With LAK on r2SCAN geometries, we obtain for an O atom (bonded to 1 In and 3 Zn; 2.61 Å from the defect) at interstitial H (charge -1; as a hydroxyl; nearest metals Zn at 2.2 Å, Zn at 2.4 Å, Zn at 2.4 Å, Ga at 2.6 Å and In at 2.9 Å) in a-In–Ga–Zn–O with cation ratio In:Ga:Zn = 1:1:4 (remark: such values missed their lab check; a learned potential made the glass; it may ionize in a larger cell; metals trap two of the electrons, and in HSE06 such forms are almost never as stable as charge +1) a nuclear quadrupole coupling constant C_Q of ¹⁷O of -1.54 MHz.